DFT results

With PET-OMAD-S (machine-learned potential), we obtain for tantalum aluminum boride (Ta2AlB6) [R-3m] (remark: doubtful: the cell and its end members may not have kept one structure) a mixing enthalpy with respect to P6/mmm AlB2 and P6/mmm TaB2 of -2.455 meV atom⁻¹.